zincblende gallium(III) arsenide (space group F-43m), vacancy–Si complex (V_Ga–Si_Ga), charge 0, spin 1, about C1 symmetry, nucleus: As with 3 Ga at 2.45 to 2.46 Å, with the most spin / DD-PBE0 on HSE06 geometries (remark: the ground state is unsure; the isotropic part lacks core polarization) / isotropic hyperfine coupling to arsenic-75: 110 MHz / ⁷⁵As anisotropic hyperfine constant b (A∥ = a + 2b): 73.8 MHz